tetragonal Ti₈CoAu₃ in No. 123
functional: r2SCAN meta-GGA
sizes of spin moments (with spin-orbit coupling, Co): 1.24 μB

triclinic C₁₆H₃₈N₄O₄ in No. 2
functional: HSE06 hybrid DFT
computed least direct gap: 7.16 eV
computed band gap with spin-orbit coupling: 7.14 eV

ZrVO4 in P2/c
functional: r2SCAN+U
quadrupole coupling size (V): 6.10 MHz
highest NQR line (V): 1.28 MHz

cubic Ra₂AmReO₆ in No. 225
functional: r2SCAN meta-GGA
mean Bader basin volume (Ra): 25.6 Å³
mean Bader basin volume (Am): 16.6 Å³
mean Bader basin volume (Re): 10.2 Å³
mean Bader basin volume (O): 13.2 Å³

tetragonal Rb₂SnI₂Br₄ in No. 139
functional: r2SCAN+rVV10
formation energy: -1.26 eV/atom

orthorhombic YZrCo₂Zn in No. 44
functional: r2SCAN meta-GGA
volume: 17.0 Å³/atom

wurtzite aluminium nitride
functional: r2SCAN meta-GGA
shear modulus: 133 GPa
Young's modulus: 329 GPa
Poisson ratio: 0.24
density: 3.27 g/cm³
hydrostatic bulk modulus: 210 GPa
universal anisotropy index: 0.03
experiment: shear modulus 127 GPa (typical polycrystalline ceramic, density 3.23 g/cm3), Young's modulus 330 GPa (hexagonal), Poisson's ratio 0.24 (ceramic, 298 K, hot-pressed), density 3.3 g/cm³ (ceramic, AlN > 97%), bulk modulus 209 GPa (wurtzite, ultrasonics)

tetragonal CrRh₆Pd in No. 123
functional: r2SCAN meta-GGA
bulk modulus: 239 GPa

orthorhombic Li₄La₃Ge₄ in No. 71
functional: r2SCAN meta-GGA
elastic constant (C44): 29.6 GPa
elastic constant (C55): 45.3 GPa
elastic constant (C66): 55.3 GPa

rhombohedral Nb₃WTe₇Se in No. 160
functional: r2SCAN+rVV10
magnetic moment: 0.07 μB/atom

tetragonal YSc₂AuC in No. 123
functional: r2SCAN meta-GGA
permittivity at 633 nm (ε1): 5.7
permittivity at 633 nm (ε2): 14

trigonal Ba₃NpHf₂O₉ in No. 164
functional: r2SCAN shifted to the HSE06 gap
refractive index at long wavelengths: 1.98
electronic permittivity: 3.91
refractive index at 589 nm: 2.01
birefringence at long wavelengths: 0.003
birefringence at 589 nm: 0.004
Abbe number: 41